DFT results

Within r²SCAN, TiBaSe3 [No. 194] (under uniaxial strain of -2% in the [0001] direction) is found to have a lattice constant a of 7.110 Å, a lattice constant c of 5.934 Å, a density of 5.396 g/cm³, a mean distance to the nearest neighbour of 2.752 Å, a shortest distance from Ba to its first shell of neighbours of 3.555 Å and a longest distance from Ba to its first shell of neighbours of 3.595 Å. In the lab, unstrained TiBaSe3 (2H-BaNiO3 type, P63/mmc) shows a = 7.054, c = 6.033 Å.

Within r²SCAN, Os2BC3 [No. 42] is found to have a lowest optical phonon at the zone centre (negative if imaginary) of 96.98 cm⁻¹.

Bi2Te3O10 [No. 15] was studied in r²SCAN, where its computed band gap equals 3.09 eV.

Ag6Co2Ti3Zr5 [No. 107] (under 5 GPa pressure) was studied in PBEsol+DMFT, where its largest lasting moment of a d shell in the paramagnet equals 0.384 μB, its largest instantaneous moment of a d shell equals 1.713 μB and its mass enhancement of the quasiparticles equals 1.257.

CuKC2N2 [No. 166] was studied in HSE (remark: doubtful: two programs disagree under PBEsol), where its volume equals 24.5 Å³/atom.

PtFe2Mn [No. 119] (with the lattice vectors of MoFe2Pt) was studied in PBEsol+DMFT, where its largest lasting moment of a d shell in the paramagnet equals 3.208 μB and its largest instantaneous moment of a d shell equals 3.477 μB.

Within rigid-ion Morse (force field), ZnCaO2 [No. 59] ((001) plane strained biaxially by -1.2%) is found to have an energy relative to the unstrained cell of 2.765 meV/atom and a mean in-plane stress, positive in tension of -3.319 GPa.

Within r²SCAN, Pd6LaSb [No. 123] is found to have a formation energy of -0.58 eV/atom.